DFT results

| crystal | symmetry | case | functional | remark | result |
|---|---|---|---|---|---|
| Be5Sb2Te4 | I4_1/amd, no. 141 | - | r2SCAN meta-GGA | - | energy of formation -0.3 eV per atom |
| MgCrN2 | P6_3/mmc, no. 194 | - | HSE06 hybrid DFT | - | calculated band gap 1.4 eV |
| ZnAl2Te4 (zinc aluminum telluride) | Pnma, no. 62 | hydrogen at an interstitial site | r2SCAN, against HSE06's band edges | relaxed again to a volume 8% larger than its try's | defect's donor level, below the conduction-band bottom 1.18 eV; defect's acceptor level, above the valence-band top 0.99 eV; defect's deepest level, from the nearer band edge 0.99 eV; formation energy of interstitial H⁺ at the valence-band top 0.62 eV |
| Ni4B3 | Pnma | (101) surface, slab: large | r2SCAN meta-GGA | - | adsorption energy of N by r2SCAN -1.39 eV; adsorption energy of O by r2SCAN -0.80 eV; adsorption energy of N less that of O by r2SCAN -0.59 eV |